Computed values

With r2SCAN+rVV10, we obtain for an antipolar Pbca ZrO2 (011) slab in vacuum (5 cation layers) (indexed on a 10.1 × 5.3 × 5.1 Å cell, bare) (remark: not checked against measurements) a mean d(M–O_2c) at the surface of 2.02 Å, an average q_Bader of surface O bound to 2 cations of -1.28 e, a mean d(M–O_3c) at the surface of 2.14 Å and an average q_Bader of surface O bound to 3 cations of -1.32 e. Calculations on a freestanding (111)-oriented HfO2 thin film 5 cation layers thick, cut from the ferroelectric orthorhombic Pca2_1 phase (polar axis c, at +3% biaxial strain, with 1 × (OH⁻ added on the positive face and H⁺ added on the negative face) per 48 Å² cell) with r2SCAN+rVV10 (remark: not checked against measurements) yield a mean cation–O bond length for 2-coordinate O on the negatively polarized surface of 2.02 Å, a Bader charge averaged over O atoms bound to 2 cations on the face with negative polarization charge of -1.29 e, a mean cation–O bond length for 3-coordinate O on the negatively polarized surface of 2.18 Å, a Bader charge averaged over O atoms bound to 3 cations on the face with negative polarization charge of -1.34 e, a mean cation–O bond length for 4-coordinate O on the negatively polarized surface of 2.20 Å and a Bader charge averaged over O atoms bound to 4 cations on the face with negative polarization charge of -1.33 e. Calculations on a slab model of the monoclinic Hf0.5Zr0.5O2 (-111) surface (P21/c, free-standing, 4 cation layers) (Hf and Zr in alternate planes, bare) with r2SCAN+rVV10 (remark: not checked against measurements) yield a mean d(M–O_2c) at the surface of 1.98 Å, an average q_Bader of surface O bound to 2 cations of -1.21 e, a mean d(M–O_3c) at the surface of 2.14 Å, an average q_Bader of surface O bound to 3 cations of -1.33 e, a mean d(M–O_4c) at the surface of 2.19 Å and an average q_Bader of surface O bound to 4 cations of -1.36 e. With r2SCAN+rVV10, we obtain for a substrate-free TiO2 film (tetragonal rutile, P42/mnm) with (100) orientation and 3 layers of cations (bare) (remark: not checked against measurements) a mean d(M–O_2c) at the surface of 1.84 Å, an average q_Bader of surface O bound to 2 cations of -1.06 e, a mean d(M–O_3c) at the surface of 1.99 Å and an average q_Bader of surface O bound to 3 cations of -1.22 e.